CuSe2(010) grown on Ta2O5(100) by r2SCAN+rVV10 (remark: this method failed a lab check: work of separation) → W_sep 0.52 J m-2
ZnAl2Te4(100) grown on Li3PO4(101) by r2SCAN+rVV10 → W_sep 0.25 J m-2, shortest film–substrate distance 2.84 Å, interfacial dipole shift -0.43 eV
B impurity on a mixed (Ge,Si) site at the interface between NiSi0.5Ge0.5(010) and Si0.5Ge0.5(001), 1.62×10¹⁴ per cm² by HSE06 (remark: an idealized interface; the same calculation in r2SCAN failed its lab check) → impurity segregation energy (interface minus bulk Si0.5Ge0.5) -1.04 eV, impurity segregation energy (interface minus bulk NiSi0.5Ge0.5) -1.02 eV, energy of partitioning from Si0.5Ge0.5 into NiSi0.5Ge0.5 -0.02 eV, change in n-type Schottky barrier height (doped − undoped) 0.09 eV
ZnSnSb2(100)/CdZnTe2(001) [zincblende (100)] heterojunction, fit 3 by r2SCAN+rVV10 with dielectric-dependent hybrid r2SCAN band edges (remark: not checked against measurements) → hole barrier from ZnSnSb2 into CdZnTe2 0.72 eV, electron barrier from CdZnTe2 into ZnSnSb2 -0.77 eV
NbO on BeTe(001) by r2SCAN → interfacial energy -1.29 J m-2
MgIn/6H-SiC(000-1) metal-semiconductor junction by r2SCAN with HSE06 band edges (remark: this method failed its lab check) → barrier height ΦBn 1.10 eV, barrier height ΦBp 1.81 eV
Nb/α-Ga2O3(0001) metal-semiconductor junction by r2SCAN with HSE06 band edges (remark: this method failed its lab check) → barrier height ΦBn 0.63 eV, barrier height ΦBp 3.99 eV
I4/mmm Ca4Bi2O(001) on F-43m BeS(110) by r2SCAN+rVV10 → W_sep 0.35 J m-2, shortest film–substrate distance 2.88 Å, interfacial dipole shift -0.43 eV
ZrRh3/Si(111) metal-semiconductor junction by r2SCAN with HSE06 band edges (remark: this method failed its lab check) → barrier height ΦBn 0.62 eV, barrier height ΦBp 0.50 eV
RuGa/GaN(000-1) metal-semiconductor junction by r2SCAN → interfacial energy 1.80 J m-2
ScPt3 on InP(001) by r2SCAN with HSE06 band edges (remark: this method failed its lab check) → barrier height ΦBn 0.33 eV, barrier height ΦBp 1.01 eV
MgRh/AlN(0001) metal-semiconductor junction by r2SCAN with HSE06 band edges (remark: this method failed its lab check) → barrier height ΦBn 2.64 eV, barrier height ΦBp 2.97 eV
Im-3m W(100) on P4/nmm PbClF(001) by r2SCAN+rVV10 with HSE06 band edges (remark: this method failed a lab check: a barrier's change between two metals on one substrate) → barrier height ΦBp 2.98 eV
α-FeSi2/Ge(100) metal-semiconductor junction by r2SCAN with HSE06 band edges → barrier height ΦBn 0.56 eV, barrier height ΦBp 0.09 eV
Pm-3m SrHg(110) on Pmmn CrSBr(001) by r2SCAN+rVV10 with HSE06 band edges (remark: this method failed a lab check: a barrier's change between two metals on one substrate) → barrier height ΦBn 0.30 eV, barrier height ΦBp 1.43 eV
TlInS2(0001)/Sr2PdO3(101) heterojunction by r2SCAN+rVV10 with HSE06 band edges → hole barrier from TlInS2 into Sr2PdO3 0.83 eV, electron barrier from Sr2PdO3 into TlInS2 -0.42 eV